First-principles data

Compound & Symmetry & System & Method & Remark & Density of states within about 0.4 eV of the Fermi level [states/eV per atom] \\
\hline
In2Al4N3Sb3 & P3m1, trigonal & at 6 GPa & r2SCAN+rVV10 & - & 0.245 \\
PbSi5C5Sn & Cm, monoclinic & on the lattice of GeSi5C5Sn & PBEsol & doubtful & 0.167 \\